Computed values

HSE06 on r2SCAN+rVV10 geometries gives t-phase ZrO₂ (space group P42/nmc) with 6.25 cation% Ti (clamped to the polar phase's (111) plane at -2% biaxial strain, in its own lowest orientation, one quasi-random Zr30Ti2O64 cell) (remark: the same calculation in r2SCAN+rVV10 missed its lab check) an energy relative to the polar Pca21 film of -7.6 meV per formula unit. transition-state theory on r2SCAN+rVV10 gives the reaction O-H* + Hf(NMe2)4 → O-Hf(NMe2)3* + HNMe2 (Hf(NMe2)4 = tetrakis(dimethylamido)hafnium) at a full inhibitor layer of bis(dimethylamino)dimethylsilane (bound by SiMe2(NMe2)2 + H* → SiC4H12N* + C2H7N; 2.0 per nm²) on OH/NH-covered β-Si₃N₄(0001), with 6.0 OH nm⁻² and 6.0 NH nm⁻² (1.50 nm² cell, gas at 10 Pa) (remark: not checked against measurements; a higher saddle may lie on the way; from a constrained structure, not a true saddle; the slab has a lower form; with estimated vibrations) a Arrhenius activation energy of the reaction from the adsorbed state (250 °C) of 2.17 eV, a log10 of the prefactor of the reaction from the adsorbed state in s⁻¹ (250 °C) of 12.4, a log10 of the rate constant of the reaction from the adsorbed state in s⁻¹ (250 °C) of -8.5 and a log10 of the reaction probability per collision (250 °C) of -23.2.